Computed values

When a near-interface oxygen vacancy at the Al₂O₃/In₀.₅Ga₀.₅As(001) interface with cation termination (4.5 Å into the amorphous Al2O3 from interface 2, the lower cation-terminated (001) face of In0.5Ga0.5As against Al2O3, at a site bonded to 3 Al) is calculated with HSE06 hybrid DFT (remark: one site in one model; this method missed its lab check), the isotropic Al-27 hyperfine coupling constant of the atom with the largest spin density, charge state +1 is 436.9 MHz.
When an O vacancy with 2 Al in place of Zr and Hf beside it near the interface of orthorhombic Hf0.5Zr0.5O2(100) on amorphous SiO2 (0.7 Å beyond interface 1, inside orthorhombic Hf₀.₅Zr₀.₅O₂) is calculated with HSE06 hybrid DFT (remark: one site in one model; this method missed its lab check), the isotropic Al-27 hyperfine coupling constant of the atom with the largest spin density, charge state -1 is 851.5 MHz.
We ran HSE06 hybrid DFT on an O vacancy near the interface of Al2O3 on Al0.25Ga0.75N(0001) (1.7 Å into the amorphous Al2O3 from interface 2, the N face, (000-1), of Al0.25Ga0.75N against Al2O3, at a site bonded to 3 Al) (remark: one site in one model; this method missed its lab check) and found that its isotropic Al-27 hyperfine coupling constant of the atom with the largest spin density, charge state +1 is 323.7 MHz.
When an O-vacancy defect near the Al₂O₃–4H-SiC(0001) interface (4H-SiC(000-1)/a-Al₂O₃, C face, interface 2, 3.1 Å into a-Al₂O₃, site coordinated by 3 Al) is calculated with HSE06 hybrid DFT (remark: one site in one model; this method missed its lab check), the isotropic Al-27 hyperfine coupling constant of the atom with the largest spin density, charge state +1 is 919.7 MHz.
When O vacancy near the amorphous Al₂O₃/amorphous In₃GaZn₂O₈ interface (at a depth of 3.2 Å in amorphous Al₂O₃ from interface 1, 3-fold coordinated by Al) is calculated with HSE06 hybrid DFT (remark: one site in one model; this method missed its lab check), the isotropic Al-27 hyperfine coupling constant of the atom with the largest spin density, charge state +1 is 523.1 MHz.
We ran HSE06 hybrid DFT on an O vacancy near the interface of amorphous Al2O3 on amorphous InGa3Zn2O8 (0.4 Å into the amorphous Al2O3 from interface 2, at a site bonded to 2 Al + 1 Ga + 1 In) (remark: one site in one model; this method missed its lab check) and found that its isotropic Al-27 hyperfine coupling constant of the atom with the largest spin density, charge state +1 is 278.1 MHz.